First-principles data

C40 TaGe₂(0001) surface, 6.7 Å thin film
functional: PBEsol
E_vac − E_F: 4.38 eV